Calculated properties

Q: What does DFT-r2SCAN give for AcRePO (P4/nmm)?
A: The electric field gradient V$_{zz}$ at P is -3.32 ×10²¹ V/m², the EFG asymmetry parameter η at the P site is 0.00, the electric field gradient V$_{zz}$ at O is 1.43 ×10²¹ V/m², the EFG asymmetry parameter η at the O site is 0.00, the size of the O NMR quadrupolar coupling C$_Q$ is 0.888 MHz and the highest O NQR frequency is 0.266 MHz.

Task: estimate the DFT-r2SCAN result for BaSbF7 (P-1).
Answer: electric field gradient V$_{zz}$ at Ba -10.7 ×10²¹ V/m², EFG asymmetry parameter η at the Ba site 0.89, size of the Ba NMR quadrupolar coupling C$_Q$ 61.2 MHz, highest Ba NQR frequency 34.4 MHz, electric field gradient V$_{zz}$ at Sb -1.13 ×10²¹ V/m² and EFG asymmetry parameter η at the Sb site 0.62

Q: What does r2SCAN+U give for RaCo$_2$(PO$_4$)$_2$·H$_2$O (C2, No. 5)?
A: The electric field gradient V$_{zz}$ at H is 3.88 ×10²¹ V/m², the EFG asymmetry parameter η at the H site is 0.07, the size of the H NMR quadrupolar coupling C$_Q$ is 0.268 MHz, the highest H NQR frequency is 0.206 MHz, the electric field gradient V$_{zz}$ at P is 1.38 ×10²¹ V/m² and the EFG asymmetry parameter η at the P site is 0.85.

Task: estimate the r2SCAN+U result for TlTiVF$_6$ (C2/c, No. 15).
Answer: electric field gradient V$_{zz}$ at V 1.31 ×10²¹ V/m², EFG asymmetry parameter η at the V site 0.18, size of the V NMR quadrupolar coupling C$_Q$ 1.64 MHz and highest V NQR frequency 0.351 MHz

Task: estimate the DFT-r2SCAN result for CaNiCuSi (R3m, No. 160).
Answer: electric field gradient V$_{zz}$ at Ca -3.41 ×10²¹ V/m², EFG asymmetry parameter η at the Ca site 0.00, size of the Ca NMR quadrupolar coupling C$_Q$ 3.37 MHz, highest Ca NQR frequency 0.722 MHz, electric field gradient V$_{zz}$ at Ni 4.09 ×10²¹ V/m² and EFG asymmetry parameter η at the Ni site 0.00

Q: What does r2SCAN+U give for BiUTiO$_6$ (P-31c, No. 163)?
A: The electric field gradient V$_{zz}$ at Bi is -4.22 ×10²¹ V/m², the EFG asymmetry parameter η at the Bi site is 0.00, the size of the Bi NMR quadrupolar coupling C$_Q$ is 43.1 MHz, the highest Bi NQR frequency is 7.18 MHz, the electric field gradient V$_{zz}$ at Ti is 1.46 ×10²¹ V/m² and the EFG asymmetry parameter η at the Ti site is 0.00.

Q: What does DFT-r2SCAN give for YMgZn$_{17}$ (R3m, No. 160)?
A: The electric field gradient V$_{zz}$ at Y is 1.16 ×10²¹ V/m², the EFG asymmetry parameter η at the Y site is 0.00, the electric field gradient V$_{zz}$ at Mg is 0.66 ×10²¹ V/m², the EFG asymmetry parameter η at the Mg site is 0.00, the size of the Mg NMR quadrupolar coupling C$_Q$ is 3.17 MHz and the highest Mg NQR frequency is 0.950 MHz.

Task: estimate the DFT-r2SCAN result for CsGaF4 (P4/mmm).
Answer: electric field gradient V$_{zz}$ at Cs 1.82 ×10²¹ V/m², EFG asymmetry parameter η at the Cs site 0.00, size of the Cs NMR quadrupolar coupling C$_Q$ 0.151 MHz, highest Cs NQR frequency 0.032 MHz, electric field gradient V$_{zz}$ at Ga -9.30 ×10²¹ V/m² and EFG asymmetry parameter η at the Ga site 0.00

Q: What does DFT-r2SCAN give for LaSc$_2$Ru (P4/mmm, No. 123)?
A: The electric field gradient V$_{zz}$ at La is -18.3 ×10²¹ V/m², the EFG asymmetry parameter η at the La site is 0.00, the size of the La NMR quadrupolar coupling C$_Q$ is 91.2 MHz, the highest La NQR frequency is 19.5 MHz, the electric field gradient V$_{zz}$ at Sc is 0.14 ×10²¹ V/m² and the EFG asymmetry parameter η at the Sc site is 0.00.

Q: What does r2SCAN+rVV10 give for CaPd$_2$Bi$_3$ (Pmc2$_1$, No. 26)?
A: The electric field gradient V$_{zz}$ at Ca is 0.72 ×10²¹ V/m², the EFG asymmetry parameter η at the Ca site is 0.03, the size of the Ca NMR quadrupolar coupling C$_Q$ is 0.707 MHz and the highest Ca NQR frequency is 0.151 MHz.

Q: What does DFT-r2SCAN give for Ca$_5$(AsO$_4$)$_3$(O$_2$) (P6$_3$/m, No. 176)?
A: The electric field gradient V$_{zz}$ at As is -2.07 ×10²¹ V/m², the EFG asymmetry parameter η at the As site is 0.39, the size of the As NMR quadrupolar coupling C$_Q$ is 15.6 MHz and the highest As NQR frequency is 7.99 MHz.

Task: estimate the r2SCAN+rVV10 result for Sr4PCl5 (Immm).
Answer: electric field gradient V$_{zz}$ at P 2.06 ×10²¹ V/m² and EFG asymmetry parameter η at the P site 0.46

Task: estimate the DFT-r2SCAN result for KPt$_5$ (P6/mmm, No. 191).
Answer: electric field gradient V$_{zz}$ at K 1.84 ×10²¹ V/m², EFG asymmetry parameter η at the K site 0.00, size of the K NMR quadrupolar coupling C$_Q$ 2.68 MHz and highest K NQR frequency 1.34 MHz

Q: What does r2SCAN+rVV10 give for Rb3LiTl4Cl8 (C2/m)?
A: The electric field gradient V$_{zz}$ at Li is 0.099 ×10²¹ V/m², the EFG asymmetry parameter η at the Li site is 0.12, the size of the Li NMR quadrupolar coupling C$_Q$ is 0.096 MHz and the highest Li NQR frequency is 0.048 MHz.

Task: estimate the DFT-r2SCAN result for NbVO$_5$ (Pnma, No. 62).
Answer: electric field gradient V$_{zz}$ at Nb 0.58 ×10²¹ V/m², EFG asymmetry parameter η at the Nb site 0.53, size of the Nb NMR quadrupolar coupling C$_Q$ 4.49 MHz, highest Nb NQR frequency 0.732 MHz, electric field gradient V$_{zz}$ at V -1.02 ×10²¹ V/m² and EFG asymmetry parameter η at the V site 0.49

Task: estimate the DFT-r2SCAN result for Sr$_3$Ni$_4$Sb$_4$ (I-43m, No. 217).
Answer: electric field gradient V$_{zz}$ at Sr -10.5 ×10²¹ V/m², EFG asymmetry parameter η at the Sr site 0.00, size of the Sr NMR quadrupolar coupling C$_Q$ 77.8 MHz, highest Sr NQR frequency 13.0 MHz, electric field gradient V$_{zz}$ at Ni 3.43 ×10²¹ V/m² and EFG asymmetry parameter η at the Ni site 0.00